hybrid DFT (HSE06) run on RaMn2O3 (C2/m), Cr dopant on a Mn site (Cr_Mn), 1 in 12 finished: calculated widest DOS gap near the Fermi level EF = 2.173 eV, calculated highest occupied to lowest unoccupied eigenvalue gap = 2.173 eV, total spin magnetic moment of the cell = 1 μ_B, maximum local spin moment = 4.256 μ_B
hybrid DFT (HSE06) run on TaRh3 (0001) (R-3m), 17.7 Å film finished: E_vac − EF = 4.66 eV
hybrid DFT (HSE06) run on Ni6In2N (111) (Fm-3m), 4.3 Å film finished: calculated band-gap energy = 0.00 eV
DFT (r2SCAN) run on BeZn3Se4 (R3m), Cl dopant on a Se site (Cl_Se) (site 4 of 4), 1 in 16 finished: unit cell dimension a = 3.923 angstrom, c lattice constant = 38.82 angstrom, average distance from the impurity site to the 4 nearest atoms = 2.475 angstrom, volumetric strain based on volume per atom = 0.917 %
r2SCAN+SOC run on YScPt2 (P21/m) finished: electronic DOS in a window of about ±0.4 eV centered on the Fermi energy = 0.500 states/eV per atom
DFT (PBEsol) run on TiCrCo2 (P4/mmm), neutral Co on the Ti site (Co_Ti), 32-atom cell, from the pure elements finished: E_form = 1.62 eV
hybrid DFT (HSE06) run on Sr2MgAu (110) (P4/mmm), 10.8 Å film finished: electronic DOS in a window of about ±0.2 eV centered on the Fermi energy = 0.663 states/eV per atom
rVV10 run on InClBr2 (C2), nanosheet, 3 layers finished: ionization potential (IP) = 7.35 eV